First-principles data

KRb3Sr4Bi3As (#107)
functional: optPBE-vdW
ΔE_mix vs. I4mm KRb3Sr4Bi4 and I4mm KRb3Sr4As4: 8.400 meV per atom